First-principles data

r2SCAN predicts that Ga3LaMn [I4mm, tetragonal] has a net moment of 0.8 μB/atom.